Computed values

Task: estimate the PBEsol on r²SCAN+rVV10 geometries result for a freestanding (101)-oriented tetragonal ZrO₂ (P42/nmc) thin film with a thickness of 6 cation layers (indexed to 3.6 Å × 3.6 Å × 5.2 Å, 2 H₂O adsorbed on either face, 2 Y for Zr with 1 O vacancy per 45 Å² of cell area, dopants mid-slab) (remark: not checked against measurements).
Answer: E_sol (from bixbyite Y₂O₃, releasing m-ZrO₂) -0.095 eV per Y

Q: What does r²SCAN on r²SCAN+rVV10 geometries give for a free-standing Hf₀.₅Zr₀.₅O₂ slab (parent phase: polar orthorhombic Pca21, orientation: (001), cation layers: 6) (polar axis c, Hf and Zr in alternate planes, 1×2 cell, with 2 × (OH⁻ added on the positive face and H⁺ added on the negative face), doped with 1 Y for Hf and 1 interstitial H per 53 Å² cell, dopants in the middle layers) (remark: not checked against measurements)?
A: The ΔE_sol for host + bixbyite Y₂O₃ + H₂O → doped host + monoclinic HfO₂ is -0.039 eV per Y.

Q: What does r²SCAN+rVV10 give for a substrate-free GeO₂ film (tetragonal rutile, P42/mnm) with (110) orientation and 6 layers of cations (2×1 cell, bare, 2 Y on Ge sites and 1 O vacancy per 36 Å² cell, dopants in the outermost cation layer) (remark: not checked against measurements)?
A: The solution energy (taking up bixbyite Y2O3 and giving off rutile GeO2) is -0.042 eV per Y and the dopant-induced shift in the vacuum-level step ΔE_vac (dopant side minus far side) is -0.60 eV.

Q: What does one-shot HSE06 on r²SCAN+rVV10 orbitals and geometries give for a free-standing (1̄11) slab of monoclinic (P21/c) HfO₂ with 6 cation layers (2×1 surface cell, unpassivated surfaces, 2 Y_Hf and 1 V_O per 87 Å² supercell, dopants in the central layers of the slab) (remark: not checked against measurements)?
A: The E_sol (from bixbyite Y₂O₃, releasing m-HfO₂) is 0.773 eV per Y.